{"formula": "Pd7Cu", "sg": "Fm-3m", "xc": "DFT-r2SCAN", "rms atomic displacement of palladium per Cartesian direction at 0 K [angstrom]": 0.036, "rms atomic displacement of copper per Cartesian direction at 0 K [angstrom]": 0.046}
{"formula": "Ba2ZnMoO6", "sg": "No. 225", "xc": "DFT-r2SCAN", "rms atomic displacement of barium per Cartesian direction at 0 K [angstrom]": 0.035, "rms atomic displacement of zinc per Cartesian direction at 0 K [angstrom]": 0.043, "rms atomic displacement of molybdenum per Cartesian direction at 0 K [angstrom]": 0.031, "rms atomic displacement of oxygen per Cartesian direction at 0 K [angstrom]": 0.059}